When orthorhombic YSc2InAlN5(0 1 0) surface (#44) (4.6 Å film) is calculated with r2SCAN meta-GGA, the calculated band gap is 1.57 eV.
When tetragonal Zn2SnSiN4 (#82) is calculated with PET-MAD-S 1.6 (machine-learned potential), the volume is 11.8 Å³/atom.
When orthorhombic OsRu3B8 (#38) is calculated with DFT (PBE), the density of states within about 0.4 eV of the Fermi level is 0.229 states/eV per atom.
When the (11-20) facet of hexagonal titanium(II) sulfide (TiS) (#187) (6.4 Å film) is calculated with DFT (PBEsol), the mean distance to the nearest neighbour is 2.388 Å, the distance between the film's outermost nuclei is 5.186 Å and the shortest distance between two atoms is 2.361 Å.